According to HSE06+D3, an isolated sheet of WMoS₃Te (space group Pm) (1 layer) has a cleavage energy Ecl of 0.31 J/m2. According to rVV10, a sheet of CaTlTeI (space group R3m) (2 layers) has a cleavage energy Ecl of 0.54 J/m2. At the rev-vdW-DF2 level, an isolated sheet of NbBSe (space group R-3m) (1 layer) shows a cleavage energy Ecl of 0.36 J/m2. At the r2SCAN+D3(BJ) level, a sheet of Sb6Se4Te5 (space group C2/m) (1 layer) shows a cleavage energy Ecl of 0.30 J/m2. According to SevenNet-0+D3(BJ) (machine-learned potential), an isolated sheet of Pt₂S₃Se (space group C2/m) (2 layers) has a cleavage energy Ecl of 0.63 J/m2. According to vdW-DF-C09, an isolated sheet of CaC₁₂ (space group P6/mmm) (3 layers) has a cleavage energy Ecl of 0.74 J/m2. According to r2SCAN+D3(BJ), an isolated sheet of In₂GaTeSe₂ (space group Cm) (1 layer) has a cleavage energy Ecl of 0.26 J/m2. According to rVV10, an isolated sheet of low-temperature chromium triiodide (2 layers) has a cleavage energy Ecl of 0.30 J/m2. At the r2SCAN+D3(BJ) level, an isolated sheet of BaBi₂O₄ (space group R-3m) (2 layers) shows a cleavage energy Ecl of 0.35 J/m2. According to rVV10, an isolated sheet of NbMn₂S₆ (space group C2/m) (1 layer) has a cleavage energy Ecl of 0.45 J/m2. At the rVV10 level, a sheet of La2GeI2 (space group R-3m) (3 layers) shows a cleavage energy Ecl of 0.28 J/m2. At the r2SCAN+D3(BJ) level, an isolated sheet of titanium monotelluride (TiTe) (space group P4/nmm) (4 layers) shows a cleavage energy Ecl of 0.69 J/m2. At the r2SCAN+rVV10 level, an isolated sheet of TiSnPtSe₆ (space group P312) (4 layers) shows a cleavage energy Ecl of 0.28 J/m2. At the rVV10 level, a sheet of CrGaSe3 (space group Cmc21) (1 layer) shows a cleavage energy Ecl of 0.39 J/m2. At the DFT (LDA) level, a sheet of CoSeS (space group P3m1) (2 layers) shows a cleavage energy Ecl of 0.67 J/m2. At the r2SCAN+D3(BJ) level, an isolated sheet of HfZrS₄ (space group C2/m) (1 layer) shows a cleavage energy Ecl of 0.33 J/m2.